DFT results

Compound & Case & Method & Remark & Momentum-transfer cross section at 100 eV [Å²] & Momentum-transfer cross section at 300 eV [Å²] & Momentum-transfer cross section at 1000 eV [Å²] & Momentum-transfer cross section at 3000 eV [Å²] \\
\hline
neutral Mg atom interacting with a neutral I atom in vacuum & lowest-energy state found, classical scattering from the repulsive branch, as a function of c.m. collision energy & scalar-relativistic LDA & not checked against measurements & 3.94 & 2.31 & 1.17 & 0.548 \\
an isolated pair of neutral B and Kr atoms & lowest electronic state found, classical scattering by the repulsive part of the potential, by centre-of-mass energy & scalar-relativistic r2SCAN & not checked against measurements & 2.53 & 1.31 & 0.568 & 0.229 \\
neutral Ba atom interacting with a neutral Hf atom in vacuum & lowest-energy state found, classical scattering from the repulsive branch, as a function of c.m. collision energy & scalar-relativistic r2SCAN & not checked against measurements & 5.82 & 3.73 & 2.12 & 1.20 \\
neutral Fe atom interacting with a neutral Tl atom in vacuum & lowest-energy state found, classical scattering from the repulsive branch, as a function of c.m. collision energy & scalar-relativistic ωB97M-V & not checked against measurements & 4.77 & 2.96 & 1.64 & 0.910 \\
neutral Ge atom interacting with a neutral Kr atom in vacuum & lowest-energy state found, classical scattering from the repulsive branch, as a function of c.m. collision energy & scalar-relativistic Hartree-Fock & not checked against measurements & 4.39 & 2.60 & 1.41 & 0.738 \\
neutral P atom interacting with a neutral Au atom in vacuum & lowest-energy state found, classical scattering from the repulsive branch, as a function of c.m. collision energy & scalar-relativistic r2SCAN & not checked against measurements & 4.02 & 2.57 & 1.37 & 0.697 \\
neutral Cr atom interacting with a neutral Ir atom in vacuum & lowest-energy state found, classical scattering from the repulsive branch, as a function of c.m. collision energy & scalar-relativistic PBE0 & not checked against measurements & 3.99 & 2.65 & 1.55 & 0.852 \\
neutral Fe atom interacting with a neutral Nb atom in vacuum & lowest-energy state found, classical scattering from the repulsive branch, as a function of c.m. collision energy & scalar-relativistic PBE0 & not checked against measurements & 3.50 & 2.30 & 1.34 & 0.706 \\